Q: What does SevenNet-l3i5 (machine-learned potential) give for neutral Va_Zn in Mg4CdZnO6 (No. 12) (48-atom supercell, referenced to the pure elements)?
A: The E_f is 3.41 eV.

Q: What does PBEsol give for the La5CoAu2 (010) surface (No. 55) (film thickness 12.4 Å)?
A: The work function φ is 2.75 eV.

Task: estimate the HSE06 result for neutral Va_Ga (site 1 of 6) in InGa6Sb7 (No. 1) (28-atom supercell, referenced to the pure elements) (remark: doubtful: it includes the strain energy of another functional's geometry).
Answer: E_f 2.88 eV

Q: What does HISS give for the CsAuSe3 (001) surface (No. 15) (film thickness 10.6 Å)?
A: The calculated smallest direct gap is 2.852 eV.

Task: estimate the r2SCAN result for neutral Va_S (next to 1 Ag and 3 Ti) in Ti3Ag3S8 (No. 166) (28 atoms per supercell).
Answer: avg. 1NN radial relaxation around the defect (+ outward, − inward) 0.365 Å and largest displacement magnitude among host-lattice atoms 0.655 Å

Task: estimate the rMS-RPBEl result for P_N in MnN (No. 139) (1 out of 16) (remark: doubtful).
Answer: net spin magnetisation per cell 0.321 μB

Task: estimate the r2SCAN+rVV10 result for Cl_S in Cu2GaAlS2Se2 (No. 5) (25% Cl doping).
Answer: net spin magnetisation per cell 0.995 μB and maximum local spin moment 0.249 μB

Task: estimate the r2SCAN result for neutral Va_Al (next to 3 Al, 12 Co and 1 Ti) in TiWCo8Al2 (No. 156) (36 atoms per supercell).
Answer: avg. 1NN radial relaxation around the defect (+ outward, − inward) -0.023 Å and largest displacement magnitude among host-lattice atoms 0.189 Å

Q: What does r2SCAN0 give for Al_Fe in FeB2O4 (No. 15) (1 out of 4) (remark: not the ground state)?
A: The calculated widest gap in the density of states around E_F is 3.243 eV, the calculated energy gap between occupied and unoccupied states is 3.243 eV, the net spin magnetisation per cell is 11 μB and the maximum local spin moment is 3.429 μB.

Task: estimate the r2SCAN result for Mg substituting for Nb (site 2 of 2) in NbIr (Pmma) (1 in 12).
Answer: substitutional energy 0.61 eV

Task: estimate the HSE06 result for the CdZn4S5 (010) surface (No. 44) (film thickness 9.6 Å).
Answer: specific surface energy 0.45 J/m2

Q: What does r2SCANh give for Cs4KCuBi2 (No. 166)?
A: The calculated bandgap is 0.89 eV.